First-principles data

1. Ba2SrTi2O7 in #139: DFT-r2SCAN reflectance at 58.4 nm by TDDFT 10.5 %, reflectance at 30.4 nm by TDDFT 1.33 %, depth of absorption at 58.4 nm by TDDFT 6.5 nm, depth of absorption at 30.4 nm by TDDFT 15.1 nm
2. Pd2Si in P-62m: DFT-r2SCAN reflectance at 58.4 nm by TDDFT 13.8 %, reflectance at 30.4 nm by TDDFT 1.46 %, depth of absorption at 58.4 nm by TDDFT 7.7 nm, depth of absorption at 30.4 nm by TDDFT 11.9 nm